DFT (r2SCAN) predicts that a solute P atom at the [001] symmetric tilt CSL boundary Σ17(410) in fcc Cu (substituting for Cu 1.1 Å from the boundary plane, one solute atom per 0.79 nm²) (remark: this method missed its lab check) has a segregation energy from a substitutional site in bulk Cu (negative if bound) of -0.79 eV.